DFT results

compound  symmetry  theory  result
CsReCl4  P4/mmm  rev-vdW-DF2  density ρ 3.35 g cm⁻³; decomposition energy ΔEd (compound minus competing phases) 81 meV atom⁻¹
orthorhombic Ba1 I1 Sb1 Se2  P2_12_12_1, #19  r²SCAN+rVV10  density ρ 5.28 g cm⁻³; decomposition energy ΔEd (compound minus competing phases) 61 meV atom⁻¹; cohesive energy 3.60 eV per atom
tetragonal rubidium manganese bromide Rb2MnBr4  I4/mmm, #139  r²SCAN+U+rVV10  density ρ 3.81 g cm⁻³; decomposition energy ΔEd (compound minus competing phases) 10 meV atom⁻¹
monoclinic silver manganese hafnium sulfide Ag2MnHfS4  Pm, #6  r²SCAN+rVV10  density ρ 5.90 g cm⁻³; decomposition energy ΔEd (compound minus competing phases) 25 meV atom⁻¹; cohesive energy 4.57 eV per atom